DFT results

Compound & Symmetry & Functional & Volume per atom [Å^3/atom] \\
\hline
tetragonal BCIrTh & P4/nmm, tetragonal & r²SCAN & 14 \\
tetragonal AgPd5Sc4 & P4/mmm, tetragonal & r²SCAN & 17 \\